First-principles data

Task: estimate the HSE06 result for orthorhombic Ti2TaAl9 (space group Fmmm, no. 69).
Answer: calculated electronic band gap 0.00 eV